* amorphous SiO$_2$ with 4.1×10¹⁴ OH/cm², reaction O-H* + Ru(tmm)(CO)3 → O-Ru(CO)3(tmm·H)* (Ru(tmm)(CO)3 = tricarbonyl(trimethylenemethane)ruthenium) at a full inhibitor layer of butyltrihydroxysilane (bound by Si(nBu)(OH)3 + H* → SiC4H11O2* + H2O; 2.8 per nm²), 1.45 nm² cell, gas at 10 Pa: transition-state theory on ωB97M-V//r²SCAN+rVV10 (remark: not checked against measurements; from a constrained structure, not a true saddle; one patch of a glass that a learned potential made; the slab has a lower form; the true top may be higher; with estimated vibrations) Arrhenius activation energy at 250 °C, relative to the adsorbed state 0.54 eV, log10 of the rate constant from the adsorbed state in s⁻¹ at 250 °C 6.7, log10 of the rate constant of the reverse reaction in s⁻¹ at 250 °C 10.4, log10 of the forward rate per site in s⁻¹ at 250 °C, ignoring the reverse reaction -0.4